At the PET-OMat-S (machine-learned potential) level, NbRu2IrO8 (No. 35) shows an atomic volume of 11.2 Å^3/atom.

According to LDA, Au3Sn (Pm-3m) (remark: without LO-TO splitting) has a maximum zone-center phonon frequency (no LO-TO splitting) of 153 cm^-1.

According to PBEsol, CoPtSi2 (P21) (+2.25% biaxial strain in the (010) plane) has an average DOS within approximately ±0.2 eV of the Fermi level of 0.377 states/eV per atom, a strain energy per atom of 6.387 meV/atom and an average in-plane stress (σ_xx + σ_yy)/2 (tensile > 0) of 3.240 GPa.

At the PBEsol level, Ta2NbMoCo8 (No. 156) (+1.6% uniaxial strain along [0001]) shows a magnetization M of 0.43 μB/atom.